Calculated properties

When a single vacancy complexed with a substitutional carbon atom in diamond cubic elemental silicon [Fd-3m] (charge +1, spin 1/2, about C3v symmetry, nucleus: Si with 4 Si at 2.35 to 2.38 Å, 3.4 Å from the atom with the most spin, mean of 3 alike) is calculated with r²SCAN on HSE06 geometries (remark: sensitive to the k-mesh; the isotropic part lacks core polarization), the ²⁹Si a_iso is -34.6 MHz and the anisotropic ²⁹Si hyperfine constant b (A∥ = a + 2b) is -6.77 MHz. We ran harmonic transition-state theory on RPBE//rev-vdW-DF2 on the reaction Ru(EtCp)(dmpd)* → Ru(EtCp)* + dmpd* on Ru(0001) precovered with 0.6 dmpd per nm² (1.59 nm² cell, dmpd: 2,4-dimethylpentadienyl) (remark: the path may rise further; any barrier to entering the layer is left out; only an estimate, as no saddle converged; may be too fast, as any rise to the separated fragments isn't counted; further bonds break past the saddle) and found that its common logarithm of the reaction probability per surface collision from the gas phase at 300 °C, layer blocking not included is -24.6. We ran HSE06 on silicon-site rhodium in zinc-blende GeSi [F-43m] (an ordered alloy, net spin 1 μB at charge 0 and 0 μB at charge -1) (remark: the same atoms are lower as another defect) and found that its offset ΔQ of the potential energy curve minima for charge states 0 and -1 is 3.29 amu^½ Å and its maximum ionic displacement between the 0 and -1 charge states is 0.17 Å. We ran ωB97M-V/SMD//B3LYP-D4 on the second transition state in the aqueous oxidation of the Ge-Si bond of GeH2(SiH3)-SiH3 (a cluster model of SiGe) by HO2⁻ (no further explicit waters, etchant at 1 mol/L, multistep oxidation; at this point: Ge-O forms, Ge-Si breaks and O-O breaks) and found that its Ge-Si WBO (bond to leaving group) is 0.55, its q_IAO(central Ge) is -0.08 e, its net atomic charge of the leaving Si from IAO population analysis is 0.78 e and its Ge-O WBO (bond being formed) is 0.15.